Simulation summary

crystal; symmetry; functional; result
FeZr6Br14; Cmce; r2SCAN+rVV10; net magnetization 0.00 μB/atom
Na2SmAcTe4; P2/m; r2SCAN+rVV10; volume per atom 34.2 Å^3/atom
orthorhombic InYTe3; Ama2, No. 40; HSE06; calculated VBM–CBM gap 1.43 eV
monoclinic Al45V7; C2/m, No. 12; r²SCAN; B_0 105 GPa